- TbMn2Si2 in No. 139: r2SCAN plasma frequency 2.27 eV, rms Fermi velocity 2.30 ×10⁵ m/s, resistivity times mean free path 24.2 ×10⁻¹⁶ Ω m², lowest plasma frequency 1.86 eV, highest plasma frequency 2.45 eV, resistivity times mean free path along best axis 21.1 ×10⁻¹⁶ Ω m²
- TlYBr4 in No. 12: r2SCAN+rVV10 nearest neighbours (Y–Br) 2.75 Å, nearest neighbours (Tl–Br) 3.30 Å
- Sc2PtZn16 in No. 160: r2SCAN unscreened plasma energy of free electrons 3.48 eV, least unscreened plasma energy over polarisations 3.27 eV, lowest plasmon 13.05 eV, plasmonic quality −ε1/ε2 at 633 nm 0.03, sunlight absorbed by an opaque piece 36 %, daylight through a 10 nm film 22 %
- CaNi4Zn8 in No. 139: r2SCAN volume 13.8 Å³/atom